{"formula": "Cs₂PdCl₄F", "sg": "I4/mmm", "xc": "r²SCAN", "ΔH_f [eV/atom]": -1.69}
{"formula": "dipotassium tritelluride", "sg": "Pnma", "xc": "HSE06", "calculated band-gap energy [eV]": 1.26}
{"formula": "BaBi₃", "sg": "Pm3̄m", "xc": "r2SCAN+rVV10, for the best-conducting or the mean polarisation", "lowest plasmon energy for the most conductive or the average polarisation [eV]": 10.50}
{"formula": "Li3NbO4", "sg": "Cmcm", "xc": "r2SCAN+rVV10", "ρ_calc [g/cm3]": 4.06, "ΔE vs. competing phases [meV atom⁻¹]": 61, "cohesive energy (E_coh) [eV/atom]": 5.48}